r²SCAN gives Y2Pt3AgSn4 in P-4m2 an Im ε_inter at ħω = 0.5 eV of 33, an Im ε_inter at ħω = 0.75 eV of 26, an Im ε_inter at ħω = 1 eV of 23, an Im ε_inter at ħω = 1.25 eV of 18, an Im ε_inter at ħω = 1.5 eV of 14 and an Im ε_inter at ħω = 2 eV of 16.